| compound | case | theory | remark | result |
|---|---|---|---|---|
| neutral hydrolysis of the Si–N bond in SiH2(NH2)-NHSiH3 (a cluster model of H-rich nitride or polysilazane) in aqueous solution | 3 further explicit waters, in pure water, associative path | PBE0-D3(BJ)/SMD//B3LYP-D4 | this method missed its lab check; ωB97M-V's Si-N barriers are far below those from measured etch rates | Gibbs energy barrier at 25 °C (largest rise from the reactants or any minimum reached first) 74.3 kJ/mol; log10 of the Eyring rate per bond in s⁻¹ (25 °C, in pure water) -0.2 |
| Si-C bond-breaking step in wet etching of low-k OSG (modeled by the SiF3-CH3 cluster) by aqueous F⁻ | no further explicit waters, etchant at 1 mol/L, associative path | DLPNO-CCSD(T)/CBS//B3LYP-D4 plus ωB97M-V/SMD solvation | this method missed its lab check; rough, as its top isn't a saddle; B3LYP-D4 and ωB97M-V disagree, so the saddle may be misplaced; with so few waters the separated reactants lie too high, so the etchant seems too reactive | Gibbs energy barrier at 25 °C (largest rise from the reactants or any minimum reached first) 234.6 kJ/mol; log10 of the Eyring rate per bond in s⁻¹ (25 °C, 1 mol/L of etchant) -28.3 |
| aqueous oxidation of the Si-H bond of Si(SiH3)2F-H (a cluster model of silicon) by H2O2 with HF | 3 further explicit waters, etchant at 1 mol/L, its parts already together, one-step oxidation | r2SCAN-D4/SMD//B3LYP-D4 | this method missed its lab check | Gibbs energy barrier at 25 °C (largest rise from the reactants or any minimum reached first) 62.1 kJ/mol; log10 of the Eyring rate per bond in s⁻¹ (25 °C, 1 mol/L of preassociated etchant) 1.9 |
| acid hydrolysis of the Si–C bond in the low-k organosilicate cluster model Si(OSiH3)2(OH)-CH3 by aqueous H3O⁺ | 3 further explicit waters, etchant at 1 mol/L, an alternative to the lowest path found, direct path with no adduct | ωB97M-V/SMD//B3LYP-D4 | this method missed its lab check; rough, as a constrained structure stands in for a saddle; probably too high, as the hydronium must stay beside the bond | Gibbs energy barrier at 25 °C (largest rise from the reactants or any minimum reached first) 194.7 kJ/mol |
| aqueous cleavage of the Zn-O bond of Zn(OH)(H2O)2-OZn(OH)(H2O)2 (a cluster model of an oxide of In, Ga, Zn or Sn, such as IGZO or ITO) by two HF | 3 further explicit waters, etchant at 1 mol/L, its parts already together, a path on which the metal first binds the new group | r2SCAN-D4/SMD//B3LYP-D4 | this method missed its lab check; the metal has fewer neighbors than in many solids, so may react far more easily than its film; the metal may hold too few waters; ωB97M-V's barriers on metals are below measured ones; forms with a further bridge, which can be much lower, were left out | Gibbs energy barrier at 25 °C (largest rise from the reactants or any minimum reached first, even off the path) 31.5 kJ/mol; log10 of the Eyring rate per bond in s⁻¹ (25 °C, 1 mol/L of preassociated etchant) 7.3 |
| bond-cleaving attack of HF, accompanied by H3PO4, on the Si–N bond of the Si3N4 cluster model Si(OH)3-NH2 in water | 3 further explicit waters, etchant at 1 mol/L, its parts already together, associative path | ωB97M-V/C-PCM//B3LYP-D4 | this method missed its lab check; ωB97M-V's Si-N barriers are far below those from measured etch rates | Gibbs energy barrier at 25 °C (largest rise from the reactants or any minimum reached first) 21.0 kJ/mol; log10 of the Eyring rate per bond in s⁻¹ (25 °C, 1 mol/L of preassociated etchant) 9.1 |
| the aqueous cleavage of the Y-O bond of Y(OH)2(H2O)-OSi(OH)3 (a cluster model of a silicate of Y) by HF | 3 further explicit waters, etchant at 1 mol/L, an alternative to the lowest path found, a path on which the metal first binds the new group | ωB97M-V/C-PCM//B3LYP-D4 | this method missed its lab check; the metal has fewer neighbors than in many solids, so may react far more easily than its film; the metal may hold too few waters; ωB97M-V's barriers on metals are below measured ones; forms with a further bridge, which can be much lower, were left out | Gibbs energy barrier at 25 °C (largest rise from the reactants or any minimum reached first) 76.5 kJ/mol |
| aqueous-phase Si–C bond cleavage by H2O in a Si(CH3)2(OH)-CH3 cluster model of low-k organosilicate glass | 3 further explicit waters, in pure water, dissociative path | r2SCAN-D4/SMD//B3LYP-D4 | this method missed its lab check | Gibbs energy barrier at 25 °C (largest rise from the reactants or any minimum reached first) 178.4 kJ/mol; log10 of the Eyring rate per bond in s⁻¹ (25 °C, in pure water) -18.5 |
| aqueous GaF2(H2O)-OGa(OH)2(H2O) + HF2⁻ reaction (Ga–O cleavage, Ga2O3 cluster model) | 3 further explicit waters, etchant at 1 mol/L, a path on which the metal first binds the new group | ωB97M-V/SMD//B3LYP-D4 | this method missed its lab check; the metal has fewer neighbors than in many solids, so may react far more easily than its film; the metal may hold too few waters; ωB97M-V's barriers on metals are below measured ones; forms with a further bridge, which can be much lower, were left out | Gibbs energy barrier at 25 °C (largest rise from the reactants or any minimum reached first) 34.1 kJ/mol; log10 of the Eyring rate per bond in s⁻¹ (25 °C, 1 mol/L of etchant) 6.8 |
| the aqueous cleavage of the Si-O bond of Si(OH)3-OSiH3 (a cluster model of SiO2) by water (helped by HF) | 3 further explicit waters, etchant at 1 mol/L, associative path | LC-ωPBE-D3(BJ)/SMD//B3LYP-D4 | this method missed its lab check | Gibbs energy barrier at 25 °C (largest rise from the reactants or any minimum reached first) 87.8 kJ/mol; log10 of the Eyring rate per bond in s⁻¹ (25 °C, 1 mol/L of etchant) -2.6 |
| the aqueous cleavage of the Si-Ge bond of SiH2(GeH3)-GeH3 (a cluster model of SiGe) by HF2⁻ with NH4⁺ | 3 further explicit waters, etchant at 1 mol/L, its parts already together, an alternative to the lowest path found, associative path | r2SCAN-D4/SMD//B3LYP-D4 | this method missed its lab check; ωB97M-V's barriers for Ge and SiGe are far above those from measured etch rates | Gibbs energy barrier at 25 °C (largest rise from the reactants or any minimum reached first) 88.9 kJ/mol |
| Al-N cleavage by aqueous acetic acid in an Al(OH)2(H2O)-NHAl(OH)2(H2O) cluster representing AlN | 3 further explicit waters, etchant at 1 mol/L, a path on which the metal first binds the new group | ωB97M-V/SMD//B3LYP-D4 | this method missed its lab check; the metal has fewer neighbors than in many solids, so may react far more easily than its film; the metal may hold too few waters; ωB97M-V's barriers on metals are below measured ones; forms with a further bridge, which can be much lower, were left out | Gibbs energy barrier at 25 °C (largest rise from the reactants or any minimum reached first) 51.1 kJ/mol; log10 of the Eyring rate per bond in s⁻¹ (25 °C, 1 mol/L of etchant) 3.8 |
| acidic Si–N hydrolysis (cluster: Si(CH3)(NH2)2-NHSiH3, model for: SiCN, etchant: aq. H3O⁺) | 3 further explicit waters, etchant at 1 mol/L, an alternative to the lowest path found, associative path | ωB97M-V/C-PCM//B3LYP-D4 | this method missed its lab check; ωB97M-V's Si-N barriers are far below those from measured etch rates | Gibbs energy barrier at 25 °C (largest rise from the reactants or any minimum reached first) 82.4 kJ/mol |
| hydrolysis of the Si–N bond in the silicon nitride cluster model Si(OH)3-NHSi(OH)3 by water in aqueous solution | 3 further explicit waters, in pure water, associative path | r2SCAN-D4/SMD//B3LYP-D4 | this method missed its lab check; ωB97M-V's Si-N barriers are far below those from measured etch rates | Gibbs energy barrier at 25 °C (largest rise from the reactants or any minimum reached first) 55.4 kJ/mol; log10 of the Eyring rate per bond in s⁻¹ (25 °C, in pure water) 3.1 |
| the aqueous cleavage of the Ge-H bond of Ge(GeH3)3-H (a cluster model of germanium) by water | 3 further explicit waters, in pure water, direct path with no adduct | r2SCAN-D4/SMD//B3LYP-D4 | this method missed its lab check; ωB97M-V's barriers for Ge and SiGe are far above those from measured etch rates | Gibbs energy barrier at 25 °C (largest rise from the reactants or any minimum reached first) 177.2 kJ/mol; log10 of the Eyring rate per bond in s⁻¹ (25 °C, in pure water) -18.3 |
| B–N bond cleavage in B(OH)2-NHSiH3 (a cluster model of SiBN) by F⁻ in aqueous solution | 3 further explicit waters, etchant at 1 mol/L, associative path | DLPNO-CCSD(T)/CBS//B3LYP-D4 plus ωB97M-V/SMD solvation | this method missed its lab check | Gibbs energy barrier at 25 °C (largest rise from the reactants or any minimum reached first) 79.1 kJ/mol; log10 of the Eyring rate per bond in s⁻¹ (25 °C, 1 mol/L of etchant) -1.1 |